Calculated properties

hybrid DFT (HSE06) run on tetragonal ordered In₀.₂Al₀.₈Sb(100) surface (#119), 8.8 Å thick finished: electron affinity = 3.91 eV
DFT (r2SCAN) run on yttrium orthoaluminate perovskite(001) surface, 5.2 Å thick finished: electron affinity = 1.77 eV